Within PBE0-D3(BJ)/SMD//B3LYP-D4, aqueous-phase scission of the yttrium–oxygen bond in Y(OH)F(H2O)-OY(OH)2(H2O) (a molecular model for Y2O3) by HF (pathway with the entering group first bound to the metal, at 1 M etchant with 3 more explicit waters) (remark: this method missed its lab check; includes the metal's uptake of water; the metal may hold too few waters; forms with a further bridge, which can be much lower, were left out) is found to have a G_rel of the reactant complex (RC) at 25 °C, with the infinitely separated reactants set to zero of -88.4 kJ mol⁻¹, a G_rel of the 1st TS (forming Y–F bond, 25 °C, zero at separated reactants) of -55.2 kJ mol⁻¹, a free energy of intermediate 1 (bond not yet cleaved, new ligand other than water bound to the metal) at 25 °C with respect to the separated reactants of -109.4 kJ mol⁻¹, a second-intermediate free energy referenced to the free reactants (bond not yet broken, entering group other than water bonded to the metal, 25 °C) of -72.4 kJ mol⁻¹, a G(TS3, Y-O breaking) − ΣG(isolated reactants) at 25 °C of -72.7 kJ mol⁻¹ and a product-complex free energy at 25 °C, referenced to the free reactants of -86.1 kJ mol⁻¹.
Within r²SCAN-D4/SMD//B3LYP-D4, Ge–Ge bond cleavage in the SiGe cluster model GeH(GeH3)(SiH3)-GeH3 by F⁻ in aqueous solution (explicit solvation by 3 extra waters, 1 molar etchant, direct channel, not via an adduct) (remark: this method missed its lab check) is found to have a G_rel of the reactant complex (RC) at 25 °C, with the infinitely separated reactants set to zero of 33.2 kJ mol⁻¹, a ΔG(separated reactants → intermediate) at 25 °C, with the bond cleaved and a new substituent on the central atom of 139.2 kJ mol⁻¹, a free energy of the Ge–O bond-forming/H-transfer transition state TS2 at 25 °C relative to the reactants at infinite separation of 153.7 kJ mol⁻¹ and a product-complex free energy at 25 °C, referenced to the free reactants of 76.8 kJ mol⁻¹.
Within LC-ωPBE-D3(BJ)/SMD//B3LYP-D4, the Si-Ge bond-breaking step in wet etching of SiGe (modeled by the SiH(GeH3)(OH)-GeH3 cluster) by liquid water (direct mechanism in pure water, no adduct, 3 extra explicit H2O) (remark: this method missed its lab check) is found to have a G_rel of the reactant complex (RC) at 25 °C, with the infinitely separated reactants set to zero of 9.8 kJ mol⁻¹, a first-step Gibbs energy barrier relative to the infinitely separated reactants (Si–O bond making, Si–Ge bond breaking and H transfer, 25 °C) of 98.1 kJ mol⁻¹, a ΔG(separated reactants → intermediate) at 25 °C, with the bond cleaved and a new substituent on the central atom of 82.6 kJ mol⁻¹ and a product-complex free energy at 25 °C, referenced to the free reactants of -64.5 kJ mol⁻¹.
OH⁻-mediated Si–O bond scission in the SiO2 model cluster SiF3-OSiF3 in water (with 3 extra explicit water molecules and 1 M etchant, via an associative route) was studied in ωB97M-V/C-PCM//B3LYP-D4 (remark: this method missed its lab check), where its G_rel of the reactant complex (RC) at 25 °C, with the infinitely separated reactants set to zero equals 49.9 kJ mol⁻¹, its Gibbs free energy change for forming the intermediate adduct from the separated reactants at 25 °C equals -105.1 kJ mol⁻¹, its ΔG_TS2 relative to the free reactants (Si-O breaking, T = 25 °C) equals -59.3 kJ mol⁻¹ and its product-complex free energy at 25 °C, referenced to the free reactants equals -101.8 kJ mol⁻¹.
Within ωB97M-V/C-PCM//B3LYP-D4, the aqueous cleavage of the Si-N bond of Si(NH2)2-NH in the ring Si(NH2)2NH(SiH2NH) (a cluster model of silicon nitride) by water (3 additional explicit water molecules, pure water, associative mechanism) (remark: this method missed its lab check) is found to have a G_rel of the reactant complex (RC) at 25 °C, with the infinitely separated reactants set to zero of 25.0 kJ mol⁻¹, a ΔG_TS1 referenced to the separate reactants (Si–O bond making and H transfer, T = 25 °C) of 77.7 kJ mol⁻¹, a Gibbs free energy of the first intermediate (adduct) relative to the separated reactants at 25 °C of -13.6 kJ mol⁻¹, a free energy of the hydrogen-transfer transition state TS2 with respect to the isolated reactants at 25 °C of 1.8 kJ mol⁻¹, a Gibbs free energy of the second intermediate (adduct) relative to the separated reactants at 25 °C of -8.0 kJ mol⁻¹ and a product-complex free energy at 25 °C, referenced to the free reactants of -97.9 kJ mol⁻¹.
Within ωB97M-V/C-PCM//B3LYP-D4, H3PO4-assisted hydrolysis of the Si–N bond in the silicon nitride cluster model Si(NH2)F2-NHSiH3 in aqueous solution (with 3 extra explicit water molecules and 1 M etchant, via an associative route) (remark: this method missed its lab check) is found to have a G_rel of the reactant complex (RC) at 25 °C, with the infinitely separated reactants set to zero of 45.1 kJ mol⁻¹, a G_rel of the 1st TS (forming Si–O bond, 25 °C, zero at separated reactants) of 50.9 kJ mol⁻¹, a Gibbs free energy of the first intermediate (adduct) relative to the separated reactants at 25 °C of -14.8 kJ mol⁻¹, a Gibbs energy of the Si–O bond-forming transition state (TS2) at 25 °C measured from the reactants at infinite separation of 8.8 kJ mol⁻¹, a Gibbs free energy of the second intermediate (adduct) relative to the separated reactants at 25 °C of -11.9 kJ mol⁻¹ and a ΔG(TS3, 2 H transfers) vs. separated reactants at 25 °C of 16.0 kJ mol⁻¹.
the aqueous cleavage of the Si-O bond of Si(OH)F2-OSiH3 (a cluster model of SiO2) by F⁻ (6 further explicit waters, etchant at 1 mol/L, associative path) was studied in PBE0-D3(BJ)/SMD//B3LYP-D4 (remark: this method missed its lab check), where its G_rel of the reactant complex (RC) at 25 °C, with the infinitely separated reactants set to zero equals 3.7 kJ mol⁻¹, its Gibbs free energy of the first intermediate (adduct) relative to the separated reactants at 25 °C equals -13.1 kJ mol⁻¹, its Gibbs energy of the Si–O bond-forming transition state (TS2) at 25 °C measured from the reactants at infinite separation equals 17.0 kJ mol⁻¹, its Gibbs free energy of the second intermediate (adduct) relative to the separated reactants at 25 °C equals 9.5 kJ mol⁻¹, its relative Gibbs energy of intermediate 3 (adduct, 25 °C, separated reactants = 0) equals 37.7 kJ mol⁻¹ and its free energy ΔG of the fourth reaction intermediate referenced to infinitely separated reactants (adduct, 25 °C) equals 24.9 kJ mol⁻¹.
aqueous Si-Si hydrolysis in SiGe modeled as the SiH2(OH)-Si(GeH3)3 cluster (direct mechanism in pure water, no adduct, 3 extra explicit H2O) was studied in ωB97M-V/SMD//B3LYP-D4 (remark: this method missed its lab check), where its G_rel of the reactant complex (RC) at 25 °C, with the infinitely separated reactants set to zero equals 17.4 kJ mol⁻¹, its Gibbs energy of the first transition state relative to the separated reactants (Si-O forms, Si-Si breaks and 2 H transfers, 25 °C) equals 89.2 kJ/mol, its ΔG(separated reactants → intermediate) at 25 °C, with the bond cleaved and a new substituent on the central atom equals 60.9 kJ mol⁻¹ and its product-complex free energy at 25 °C, referenced to the free reactants equals -73.6 kJ mol⁻¹.
Within DLPNO-CCSD(T)/CBS//B3LYP-D4 plus ωB97M-V/SMD solvation, the SiH3-H + HO2⁻ reaction (Si–H oxidation in water) (with 3 extra water molecules treated explicitly, 1 mol L⁻¹ etchant, oxidation via a multistep mechanism) (remark: this method missed its lab check) is found to have a G_rel of the reactant complex (RC) at 25 °C, with the infinitely separated reactants set to zero of 13.2 kJ mol⁻¹, a G_rel of the 1st TS (forming Si–O bond, 25 °C, zero at separated reactants) of 35.7 kJ mol⁻¹, a Gibbs free energy change for forming the intermediate adduct from the separated reactants at 25 °C of 22.6 kJ mol⁻¹, a relative Gibbs energy of TS2 at 25 °C (forming H-O, breaking Si-H and O-O, transferring H, separated reactants = 0) of 69.7 kJ mol⁻¹ and a product-complex free energy at 25 °C, referenced to the free reactants of -431.8 kJ mol⁻¹.
Within ωB97M-V/C-PCM//B3LYP-D4, the aqueous cleavage of the W-O bond of WO2(OH)-OWO2OH (a cluster model of WO3) by HF2⁻ (3 further explicit waters, etchant at 1 mol/L, a path on which the metal first binds the new group) (remark: this method missed its lab check; includes the metal's uptake of water; the metal may hold too few waters; forms with a further bridge, which can be much lower, were left out) is found to have a G_rel of the reactant complex (RC) at 25 °C, with the infinitely separated reactants set to zero of -67.3 kJ mol⁻¹, a free energy of intermediate 1 (bond not yet cleaved, new ligand other than water bound to the metal) at 25 °C with respect to the separated reactants of -66.2 kJ mol⁻¹, a free energy of the W–F bond-forming/H-transfer transition state TS2 at 25 °C relative to the reactants at infinite separation of -61.9 kJ mol⁻¹, a second-intermediate free energy referenced to the free reactants (bond not yet broken, entering group other than water bonded to the metal, 25 °C) of -116.3 kJ mol⁻¹ and a product-complex free energy at 25 °C, referenced to the free reactants of -64.8 kJ mol⁻¹.
the aqueous-phase scission of the Si-O linkage by OH⁻ in the Si(CH3)(OH)2-OSi(OH)3 cluster representing an organosilicate low-κ dielectric (with 3 extra explicit water molecules and 1 M etchant, via an associative route) was studied in ωB97M-V/C-PCM//B3LYP-D4 (remark: this method missed its lab check), where its G_rel of the reactant complex (RC) at 25 °C, with the infinitely separated reactants set to zero equals -25.9 kJ mol⁻¹, its ΔG_TS1 referenced to the separate reactants (Si–O bond making and H transfer, T = 25 °C) equals 35.5 kJ mol⁻¹, its Gibbs free energy change for forming the intermediate adduct from the separated reactants at 25 °C equals 13.6 kJ mol⁻¹, its ΔG_TS2 relative to the free reactants (Si-O breaking, T = 25 °C) equals 33.5 kJ mol⁻¹ and its product-complex free energy at 25 °C, referenced to the free reactants equals -12.0 kJ mol⁻¹.
the aqueous cleavage of the Si-C bond of Si(CH2SiH3)2F-CH2SiH3 (a cluster model of SiC or SiCO) by HF (3 further explicit waters, etchant at 1 mol/L, associative path) was studied in ωB97M-V/C-PCM//B3LYP-D4 (remark: this method missed its lab check), where its G_rel of the reactant complex (RC) at 25 °C, with the infinitely separated reactants set to zero equals 35.5 kJ mol⁻¹, its Gibbs free energy change for forming the intermediate adduct from the separated reactants at 25 °C equals 82.0 kJ mol⁻¹, its Gibbs free energy of TS2 (Si–C bond cleavage with 2 H transfers) relative to the separated reactants at 25 °C equals 171.9 kJ mol⁻¹ and its product-complex free energy at 25 °C, referenced to the free reactants equals -65.1 kJ mol⁻¹.
the aqueous-phase reaction of HF with Si(SiH3)2(OH)-SiH3 (Si cluster model) that breaks the Si-Si bond (with 6 extra explicit water molecules and 1 M etchant, via an associative route) was studied in ωB97M-V/C-PCM//B3LYP-D4 (remark: this method missed its lab check), where its G_rel of the reactant complex (RC) at 25 °C, with the infinitely separated reactants set to zero equals 25.7 kJ mol⁻¹, its G_rel of the 1st TS (forming Si–F bond, 25 °C, zero at separated reactants) equals 70.4 kJ mol⁻¹, its Gibbs free energy of the first intermediate (adduct) relative to the separated reactants at 25 °C equals 63.5 kJ mol⁻¹, its free energy of the Si–Si cleavage transition state TS2 at 25 °C relative to the reactants at infinite separation equals 106.3 kJ mol⁻¹, its Gibbs free energy of the second intermediate (bond cleaved, new group on the central atom) relative to the separated reactants at 25 °C equals 93.7 kJ mol⁻¹ and its product-complex free energy at 25 °C, referenced to the free reactants equals -74.1 kJ mol⁻¹.
the aqueous cleavage of the Si-O bond of SiH(OSiH3)2-OSiH3 (a cluster model of hydrogen silsesquioxane) by F⁻ (3 further explicit waters, etchant at 1 mol/L, associative path) was studied in ωB97M-V/C-PCM//B3LYP-D4 (remark: this method missed its lab check), where its G_rel of the reactant complex (RC) at 25 °C, with the infinitely separated reactants set to zero equals 45.1 kJ mol⁻¹, its Gibbs free energy change for forming the intermediate adduct from the separated reactants at 25 °C equals 24.3 kJ mol⁻¹, its ΔG_TS2 relative to the free reactants (Si-O breaking, T = 25 °C) equals 66.5 kJ mol⁻¹ and its product-complex free energy at 25 °C, referenced to the free reactants equals 32.0 kJ mol⁻¹.
Si–Si bond scission by OH⁻ in water for the silicon model cluster Si(SiH3)2(OH)–SiH3 (with 3 extra explicit water molecules and 1 M etchant, via an associative route) was studied in r²SCAN-D4/SMD//B3LYP-D4 (remark: this method missed its lab check), where its G_rel of the reactant complex (RC) at 25 °C, with the infinitely separated reactants set to zero equals -21.0 kJ mol⁻¹, its ΔG_TS1 referenced to the separate reactants (Si–O bond making and H transfer, T = 25 °C) equals 32.1 kJ mol⁻¹, its Gibbs free energy of the first intermediate (adduct) relative to the separated reactants at 25 °C equals 9.8 kJ mol⁻¹, its free energy of the Si–Si cleavage transition state TS2 at 25 °C relative to the reactants at infinite separation equals 33.0 kJ mol⁻¹, its Gibbs free energy of the second intermediate (bond cleaved, new group on the central atom) relative to the separated reactants at 25 °C equals 4.8 kJ mol⁻¹ and its ΔG‡ for H transfer via TS3 measured from the separated reactants at 25 °C equals -4.0 kJ mol⁻¹.
H3O⁺-mediated Si–N hydrolysis in the SiN_x cluster model Si(NHSiH3)3-NH2 in aqueous acid (with 3 extra explicit water molecules and 1 M etchant, via an associative route) was studied in ωB97M-V/C-PCM//B3LYP-D4 (remark: this method missed its lab check), where its G_rel of the reactant complex (RC) at 25 °C, with the infinitely separated reactants set to zero equals -22.6 kJ mol⁻¹, its G_rel of the 1st TS (forming Si–O bond, 25 °C, zero at separated reactants) equals 14.6 kJ mol⁻¹, its Gibbs free energy change for forming the intermediate adduct from the separated reactants at 25 °C equals 3.3 kJ mol⁻¹, its ΔG‡ of the second TS (Si–N scission with H transfer, 25 °C) measured from the separated reactants equals 16.6 kJ mol⁻¹ and its product-complex free energy at 25 °C, referenced to the free reactants equals -77.5 kJ mol⁻¹.